Calculated properties

amorphous InGaZnO4 (cooled at 3 K/ps), O atom (bonded to 2 In and 1 Ga; to 2 In, 1 Ga and 1 Zn without the defect; 3.67 Å from the defect) at interstitial H (charge +1; as a hydroxyl; nearest metals Zn at 2.3 Å, Ga at 2.4 Å, In at 2.5 Å, In at 2.8 Å and Zn at 3.0 Å)
functional: HSE06 on r²SCAN geometries
remark: such values missed their lab check; a learned potential made the glass; includes a lasting rearrangement of the glass
nuclear quadrupole coupling constant C_Q of ¹⁷O: 5.53 MHz